Compound	Symmetry	System	Theory	Remark	Result
GeSi11	R3	neutral H interstitial, 48-atom cell	HSE06	doubtful	net spin magnetic moment per cell 1 μ_B
Ni2SeTe2	P-1	(001) surface, 5.0 Å film	r2SCAN+rVV10	-	density of electronic states g(E) within roughly 0.2 eV on either side of the Fermi level 0.874 states/eV per atom